Calculated properties

gaseous SnMe3F⁺, doublet, cation of: fluorotrimethyltin by ωB97X-D3(BJ) => distance from the Sn centre to the nearest ligand C atom 2.092 angstrom, longest Sn(center)–C(ligand) distance 2.481 angstrom, d(Sn–F) 1.898 angstrom, minimum C-Sn-C angle 99 deg, maximum C–Sn–C valence angle 138 deg, minimum C-Sn-F angle 90 deg
gaseous HfCl4, name: hafnium tetrachloride by binary-encounter-Bethe (BEB) theory on Hartree-Fock orbitals with an ωB97M-V threshold (remark: not checked against measurements; Hartree-Fock's electronic state may differ from DFT's) => peak electron-impact TICS 15.4 Å², E(σ$_{max}$) for electron-impact ionization 72 eV
OH-terminated amorphous HfO$_2$ (6.7 OH nm⁻²), reaction O-H* + HfCl4 → O-HfCl3* + HCl at a full inhibitor layer of CF3COOH (bound by CF3COOH + OH* → C2O2F3* + H2O; 4.2 per nm²), less one molecule per cell,, 1.19 nm² of surface per supercell by optB88-vdW//r2SCAN+rVV10 (remark: not checked against measurements; one patch of a glass that a learned potential made) => overall energy change of reaction from isolated reactants to isolated products 0.37 eV
zinc-blende GaAs (F-43m), vacancy of As, charge 0, spin 1/2, about Cs symmetry, nucleus: As with 4 Ga at 2.45 to 2.46 Å, 6.28 Å from the atom with the most spin, mean of 2 alike by r2SCAN on HSE06 geometries (remark: this charge is never the stable one) => integrated spin magnetization in the atom's Voronoi volume 0.018 electrons
OH-terminated amorphous SiO$_2$ (4.1 OH nm⁻²), reaction O-H* + CoCp(CO)2 → O-Co(CO)2* + CpH (CoCp(CO)2 = dicarbonyl(cyclopentadienyl)cobalt), 1.45 nm² surface unit cell, gas-phase pressure of 10 Pa by transition-state theory on ωB97M-V//r2SCAN+rVV10 (remark: r2SCAN+rVV10 missed its lab check on sticking probabilities; a lower path may exist; one patch of a glass that a learned potential made; other bonds change too; the slab has a lower form) => Arrhenius activation energy of the surface reaction starting from the adsorbed state at 250 °C 1.95 eV, log k (base 10, k in s⁻¹) for the surface reaction from the adsorbed state at 250 °C -5.7, lg(k$_{rev}$/s⁻¹), T = 250 °C 4.2, log10 of the fraction of impinging molecules that react at 250 °C -14.7
amorphous Al2O3 with 7.2 OH per nm², reaction C4H10O3P* + H* → BuPO3H2 at a full inhibitor layer of butylphosphonic acid (bound by BuPO3H2 + OH* → PC4H10O3* + H2O; 5.4 per nm²), 1.11 nm² cell by transition-state theory on optB88-vdW//r2SCAN+rVV10 (remark: r2SCAN+rVV10 missed its lab check on layers' densities and losses; a higher saddle may lie on the way; one patch of a glass that a learned potential made; the slab has a lower form) => k$_B$ T² d ln k$_{fwd}$/dT at 250 °C 1.05 eV, decadic logarithm of the rate constant for the forward step in s⁻¹ at 250 °C 2.9
polar Pca2₁ phase of ZrO$_2$ with 3.12 cat.% Ca and compensating vacancies on 1.56% of O sites, (111) epitaxial film, +3% biaxial strain, alloy modeled by one Zr$_{31}$CaO$_{63}$ SQS by r2SCAN+rVV10 => ρ 5.729 g/cc, ω$_{eff}$ of the polar phonons 256 cm^-1
amorphous InGaZnO$_4$ (a-InGaZnO$_4$), Ga atom (bonded to 4 O; 3.91 Å from the defect) (the higher in coupling of 2 such) at an O vacancy (charge 0; the missing O was bonded to 2 Ga and 1 Zn; nearest metals Ga at 1.6 Å, Ga at 1.6 Å, Zn at 2.0 Å, Zn at 3.8 Å and In at 3.8 Å) by HSE06 on r2SCAN geometries (remark: such values missed their lab check; a learned potential made the glass) => ⁷¹Ga quadrupole coupling C_Q (eQV_zz/h) 12.1 MHz
Al(N(CH3)2)2(EtCp) adsorbed on Al/Co-terminated CoAl(110) by rev-vdW-DF2 => zero-point energy change on adsorption (ΔZPE) -0.02 eV, net atoms-in-molecules (AIM) charge of the adsorbate -0.70 e, ΔΦ upon adsorption (1 adsorbate per 1.6 nm²) -0.89 eV, ω$_{max}$ of the adsorbate (harmonic) 3090 cm^-1
AlN(0001), with NH2 on three in four of the top Al atoms and NH3 on the rest, carrying the product of N-H* + Ru(EtCp)2 → N-Ru(EtCp)* + EtCpH, H2 adsorbed, 1.00 nm² surface unit cell, gas-phase pressure of 10 Pa by transition-state theory on HSE06-D3(BJ)//r2SCAN+rVV10 (remark: not checked against measurements; the polar slab has an unscreened field; the precursor's own reaction is doubtful; the reference surface relaxed to a lower form) => lg θ$_{eq}$ for molecular adsorption at 250 °C, with no reactions considered -7.2
AlN in the zinc blende structure with zinc occupying 18.8% of the cation sites and compensating vacancies at 6.25% of the nitrogen sites, σ = 0, single SQS configuration, Al$_{39}$Zn$_9$N$_{45}$ by r2SCAN+rVV10 => volume per cation 21.72 Å3
amorphous oxide with a metal composition of In:Ga:Zn = 2:1:2, O atom (bonded to 3 Zn; 3.92 Å from the defect) at interstitial H (charge -1; as a hydroxyl; nearest metals Zn at 2.3 Å, Zn at 2.4 Å, In at 2.5 Å, In at 2.7 Å and In at 3.3 Å) by LAK on r2SCAN geometries (remark: such values missed their lab check; a learned potential made the glass; metals trap two of the electrons, and in HSE06 such forms are almost never as stable as charge +1; includes a lasting rearrangement of the glass) => nuclear quadrupole coupling constant C_Q of ¹⁷O 3.62 MHz
reaction RhH(PF$_3$)$_4$(g) + e⁻ → RhH(PF$_3$)$_3$⁺(g) + PF$_3$⁻(g) + e⁻ by PBE0-D3(BJ)//ωB97X-D3(BJ) (remark: not checked against measurements) => 0 K thermochemical threshold energy 9.91 eV
adsorbate-free Ta(110) surface, ordered monolayer of the carboxylic acid C19H38O2 (R-COOH → RCOO* + ½ H2, R = octadecyl), coverage 4.35 molecules nm⁻², 1 per surface cell by rev-vdW-DF2 (remark: this kind of calculation missed its lab check; such changes were mostly too negative; a carboxylate has bent over, and binds through its carbon too) => WF shift vs. uncoated substrate -1.60 eV
a 4-atom W cluster on Cu(111) by r2SCAN+rVV10 (remark: this method missed its lab check; reactions weren't searched for, so a lower one may exist) => energy of a surface-bond-breaking form relative to the ground-state intact form -0.76 eV
perovskite CaTiO3 with 1 Ti vacancy and 2 O vacancies in 8 formula units, lowest arrangement found, stress-free, space group P1, pseudocubic axes a ≤ b ≤ c by r2SCAN+rVV10 (remark: not checked against measurements; the cell is polar, so this may be a frozen ferroelectric's response; includes local shifts around the defects) => P$_{ion}$ (formal charges) 12.4 μC/cm2